Computed values

Crystal & System & Theory & Remark & Lowest of three O normal-mode frequencies (imaginary), host fixed [cm^-1] & O vibrational frequency (host atoms fixed, middle of three modes) [cm^-1] & Highest of the three local vibrational mode (LVM) frequencies of O in the frozen host [cm^-1] \\
\hline
additional O atom in a-Ta39Al14N47 & in one cell, at the highest saddle of the easiest endless path, with nearby atoms Ta 2.01, Ta 2.03, Ta 2.11, Ta 2.45 Å away & r2SCAN & a learned potential made the glass & 187 & 420 & 729 \\